Computed values

crystal  method  remark  n-type SBH [eV]  p-type SBH [eV]
monolayer WSe2/In(001)  r2SCAN+rVV10 with HSE06 band edges  this method failed a lab check: a barrier's change between two contacts, against spectra  0.665  1.085